hydroxylated m-HfO₂(1̄11) with terminal and bridging OH coverages of 2.3 and 2.3 nm⁻², surface Hf atom (bonded to 6 O, and to N of the adsorbate; 1.8 Å below the adsorbate-free surface's top heavy atom) beside intact adsorbed SiH3(NEt2), areal coverage of 0.76 per square nanometer by PBEsol ΔSCF on r2SCAN+rVV10 geometries (remark: its lab check passed, but had no case like this; less sure for a transition metal in a compound) → Hf 4f7/2 binding energy shift relative to the substrate peak 0.09 eV